formula, symmetry, functional, density of states within about 0.2 eV of the Fermi level [states/eV per atom], mean Fermi velocity [10⁵ m/s]
ScCuAg, "I4mm, #107", rev-vdW-DF2, 0.396, 5.043